Calculated properties

[r²SCAN+U] hexagonal indium manganite [P63cm]: manganese 3d occupation number per atom = 4.9, occupied Mn 3d band center relative to the valence band maximum = -3.32 eV, indium 5s occupation number per atom = 0.5, occupied In 5s band center relative to the valence band maximum = -5.64 eV, indium 5p occupation number per atom = 0.7, occupied In 5p band center relative to the valence band maximum = -4.03 eV
[DFT (r2SCAN)] Sc2Pt3In [P-3m1]: average volume per atom = 17.6 A^3/atom